First-principles data

compound & system & method & remark & result \\
\hline
reaction Rh(MeCp)(chd)* → Rh(cyclo[C(CH2)CHCHCHCH])(chd)* + H* on Rh(211) precovered with 11.2 H per nm² & 1.78 nm² cell, chd: 1,3-cyclohexadiene & rev-vdW-DF2 & the saddle has no imaginary mode on a rigid slab & length of the breaking C-H bond in the transition state 1.71 angstrom; q_Bader(ads) at the TS 0.09 e; ΔZPE‡ (forward) -0.11 eV \\
reaction Sc(N(CH3)2)3* → Sc(CH3NCH2)(N(CH3)2)2* + H* on Al/Sc-terminated Al3Sc(111) precovered with 5.4 C2H5 per nm² & supercell area of 2.03 nm² & rev-vdW-DF2 & the barrier may be too high, as the path starts above the reactants' lowest state & length of the breaking C-H bond in the transition state 1.77 angstrom; magnitude of the imaginary frequency at the transition state in the rigid-slab approximation 610 1/cm; q_Bader(ads) at the TS -0.15 e; ΔZPE‡ (forward) -0.16 eV \\
reaction cyclo[CCHCHCHCH]* → cyclo[CCCHCHCH]* + H* on Al-terminated D023-ZrAl3(110) & - & rev-vdW-DF2 & - & length of the breaking C-H bond in the transition state 1.59 angstrom; magnitude of the imaginary frequency at the transition state in the rigid-slab approximation 1054 1/cm; q_Bader(ads) at the TS -2.46 e; ΔZPE‡ (forward) -0.18 eV \\
cyclo[C(O)CCH2CHCCCH2CH2]_ads → cyclo[C(O)CCHCHCCCH2CH2]_ads + H_ads at the iridium (100) surface & - & rev-vdW-DF2 & - & length of the breaking C-H bond in the transition state 1.66 angstrom; magnitude of the imaginary frequency at the transition state in the rigid-slab approximation 833 1/cm; q_Bader(ads) at the TS -0.90 e; ΔZPE‡ (forward) -0.17 eV \\
decomposition of CH2CHCH* into CHCHCH* and H* over Ni/Si-terminated NiSi(010) (lattice constants ordered b < a < c) & - & rev-vdW-DF2 & - & length of the breaking C-H bond in the transition state 1.59 angstrom; magnitude of the imaginary frequency at the transition state in the rigid-slab approximation 1034 1/cm; q_Bader(ads) at the TS -1.72 e; ΔZPE‡ (forward) -0.16 eV \\
H atom transfer from adsorbed C2H6 to the Al-terminated Ni2Al3(10-11) surface, leaving C2H5* & - & rev-vdW-DF2 & - & length of the breaking C-H bond in the transition state 1.49 angstrom; magnitude of the imaginary frequency at the transition state in the rigid-slab approximation 1268 1/cm; q_Bader(ads) at the TS -0.75 e; ΔZPE‡ (forward) -0.17 eV \\
decomposition of surface-bound CH3CH2OH to surface-bound CH2CH2OH and H on Ru(0001) with 4.9 coadsorbed C2H5 per nm² & supercell area of 1.02 nm² & rev-vdW-DF2 & the layer has a lower arrangement that the search missed; the search may have missed a lower arrangement of the layer & length of the breaking C-H bond in the transition state 1.50 angstrom; magnitude of the imaginary frequency at the transition state in the rigid-slab approximation 997 1/cm; q_Bader(ads) at the TS -0.15 e; ΔZPE‡ (forward) -0.14 eV \\
H elimination from adsorbed Pt(CH3)2(CO)2 to adsorbed Pt(CH2)(CH3)(CO)2 on Si-terminated PtSi(011) (lattice axes b < a < c) carrying 5.7 Cl/nm² & supercell area of 1.58 nm² & rev-vdW-DF2 & the surface itself rearranges & length of the breaking C-H bond in the transition state 1.31 angstrom; magnitude of the imaginary frequency at the transition state in the rigid-slab approximation 606 1/cm; q_Bader(ads) at the TS -0.19 e; ΔZPE‡ (forward) -0.16 eV \\
the reaction cyclo[CCH2CHCHCHCH2CH2CH]* → cyclo[CCHCH2CH2CHCHCHCH]* + H* on Al/Cu-terminated θ-CuAl2(101) & - & rev-vdW-DF2 & - & length of the breaking C-H bond in the transition state 1.72 angstrom; magnitude of the imaginary frequency at the transition state in the rigid-slab approximation 891 1/cm; q_Bader(ads) at the TS -1.68 e; ΔZPE‡ (forward) -0.20 eV \\
cyclo[CH(CH2CH3)CH2CH2CH2CH2]* + * → cyclo[C(CH2CH3)CH2CH2CH2CH2]* + H* on CoSi2(110) (Co/Si-terminated) & - & rev-vdW-DF2 & - & length of the breaking C-H bond in the transition state 1.74 angstrom; magnitude of the imaginary frequency at the transition state in the rigid-slab approximation 705 1/cm; q_Bader(ads) at the TS -0.26 e; ΔZPE‡ (forward) -0.11 eV \\
surface reaction CH3_ad → CH2_ad + H_ad on Al-terminated Al3Ti(110) in the presence of 12.1 coadsorbed C per nm² & supercell area of 1.4 nm² & rev-vdW-DF2 & the layer has a lower arrangement that the search missed; the surface itself rearranges; counts from the reactant's rearranged layer; the search may have missed a lower arrangement of the layer; may include a further rebuilding of the surface & length of the breaking C-H bond in the transition state 1.68 angstrom; magnitude of the imaginary frequency at the transition state in the rigid-slab approximation 1221 1/cm; ΔZPE‡ (forward) -0.12 eV \\
reaction Ni(dmap)* → Ni(CH3N(CH3)CH2C(CH3)O)* + H* on Al-terminated NiAl(100) & dmap: 1-dimethylamino-2-propoxide & rev-vdW-DF2 & the barrier may be too low, as DFT didn't follow the whole path & length of the breaking C-H bond in the transition state 2.28 angstrom; magnitude of the imaginary frequency at the transition state in the rigid-slab approximation 405 1/cm; q_Bader(ads) at the TS -2.31 e; ΔZPE‡ (forward) -0.20 eV \\
dissociation of adsorbed (CH3)2NNH2 into adsorbed CH3N(CH2)NH2 and H on Mo(110) with 2.3 preadsorbed Cp ligands per nm² & supercell area of 1.75 nm² & rev-vdW-DF2 & - & length of the breaking C-H bond in the transition state 1.40 angstrom; magnitude of the imaginary frequency at the transition state in the rigid-slab approximation 1060 1/cm; q_Bader(ads) at the TS -0.31 e; ΔZPE‡ (forward) -0.15 eV \\
reaction Mo(N(CH3)2)4* → Mo(CH3NCH2)(N(CH3)2)3* + H* on Si-terminated tetragonal MoSi2(112) precovered with 4.8 H per nm² & supercell area of 1.65 nm² & rev-vdW-DF2 & the surface itself rearranges & length of the breaking C-H bond in the transition state 1.62 angstrom; magnitude of the imaginary frequency at the transition state in the rigid-slab approximation 754 1/cm; q_Bader(ads) at the TS -0.74 e; ΔZPE‡ (forward) -0.20 eV \\
C2H4* → CH2CH* + H* on Si-terminated HfSi(210) (b < c < a) & - & rev-vdW-DF2 & - & length of the breaking C-H bond in the transition state 1.66 angstrom; magnitude of the imaginary frequency at the transition state in the rigid-slab approximation 1000 1/cm; q_Bader(ads) at the TS -0.97 e; ΔZPE‡ (forward) -0.20 eV \\
reaction chd* → cyclo[CH2CHCHCHCHCH]* + H* on Al/Ru-terminated RuAl(110) & chd: 1,3-cyclohexadiene & rev-vdW-DF2 & - & length of the breaking C-H bond in the transition state 1.46 angstrom; magnitude of the imaginary frequency at the transition state in the rigid-slab approximation 604 1/cm; q_Bader(ads) at the TS -0.65 e; ΔZPE‡ (forward) -0.12 eV \\
the reaction cyclo[CH2CH2CH2CH2CH2CH]* → cyclo[CH2CH2CH2CH2CHCH]* + H* on Pt(111) & - & rev-vdW-DF2 & - & length of the breaking C-H bond in the transition state 1.61 angstrom; magnitude of the imaginary frequency at the transition state in the rigid-slab approximation 751 1/cm; q_Bader(ads) at the TS 0.25 e; ΔZPE‡ (forward) -0.07 eV \\
reaction Co(iPr-dad)2* → Co(CH3CH(CH3)NCHCNCH(CH3)CH3)(iPr-dad)* + H* on Co/Si-terminated CoSi(100) precovered with 0.6 iPr-dad per nm² & 1.56 nm² cell, iPr-dad: 1,4-diisopropyl-1,4-diazabutadiene & rev-vdW-DF2 & - & length of the breaking C-H bond in the transition state 1.59 angstrom; magnitude of the imaginary frequency at the transition state in the rigid-slab approximation 648 1/cm; q_Bader(ads) at the TS -0.47 e; ΔZPE‡ (forward) -0.14 eV \\